Calculated properties

3C-silicon carbide in #216, point defect Fe_Si, q = +2, spin state 2S = 2 by r²SCAN => interatomic separation r(Fe-C) for the 4 C atoms closest to Fe 1.89 Å, spring constant along the Fe–C axis for each of the 4 nearest C atoms 9.2 eV/Å²